Mg2AsH (R-3m, #166)
functional: PET-OMat-S (machine-learned potential)
energy of formation: -0.21 eV/atom

MgCdGe2P3As (P1, #1)
functional: WC
energy of formation: -0.19 eV/atom

BaMg2S3 (Immm, #71)
functional: LDA
remark: doubtful: it includes the strain energy of another functional's geometry
energy of formation: -1.84 eV/atom

LiBS2 (I-42d, #122)
functional: PET-OMat-S+D3(BJ) (machine-learned potential)
energy of formation: -0.94 eV/atom

TiPd2Zn (I4/mmm, #139)
functional: r2SCAN
energy of formation: -0.64 eV/atom

CaSnTe2 (P4/mmm)
functional: PBEsol
energy of formation: -0.97 eV/atom

RuPt (P-6m2, #187)
functional: OFR2
energy of formation: 0.13 eV/atom

ScMoN3 (Pmc2_1, #26)
functional: PET-OMat-S+D3(BJ) (machine-learned potential)
energy of formation: -0.93 eV/atom

PbZn3Se2Te2 (Cm, #8)
functional: r2SCAN
energy of formation: -0.55 eV/atom

ZrTaV2Ge2 (P4mm, #99)
functional: SG4
energy of formation: -0.62 eV/atom

Nb2Ru3Al (Cmmm)
functional: SevenNet-l3i5 (machine-learned potential)
remark: doubtful: it relaxed to a cell whose proportions differ from the given one's by over 8%
energy of formation: -0.44 eV/atom

SrCaCo4Ge4 (Cmmm, #65)
functional: HSE06
energy of formation: -0.22 eV/atom

Ga2AlB3N2As4 (Cm, #8)
functional: PET-MAD-S 1.6 (machine-learned potential)
energy of formation: -0.18 eV/atom

Zr4V4Al3Ga (Amm2)
functional: PET-OMAD-S (machine-learned potential)
energy of formation: -0.25 eV/atom

InAlS2 (C2/m, #12)
functional: vdW-DF3-opt1
remark: doubtful: it includes the strain energy of another functional's geometry
energy of formation: -0.91 eV/atom

CsK3H4 (I4/mmm)
functional: PBEsol
energy of formation: -0.19 eV/atom

Ir7Sn (Fm-3m, #225)
functional: SOGGA
energy of formation: 0.01 eV/atom

InB3SbAs3 (Pm, #6)
functional: PBEsol
energy of formation: 0.23 eV/atom

Sn2Se3S (Fmm2, #42)
functional: vdW-DF-C09
energy of formation: -0.33 eV/atom

KNaMg2Bi2 (P4mm, #99)
functional: r²SCAN+SOC
energy of formation: -0.54 eV/atom

Sn3PbSi2 (Imm2, #44)
functional: LDA
energy of formation: 0.18 eV/atom

Sc2S (P-3m1, #164)
functional: PBEsol
energy of formation: -1.33 eV/atom

Cu2CdSiTe2S2 (Fmm2, #42)
functional: HSE06
energy of formation: -0.43 eV/atom

SnHfSi2O8 (C2/m, #12)
functional: PBEsol
energy of formation: -2.55 eV/atom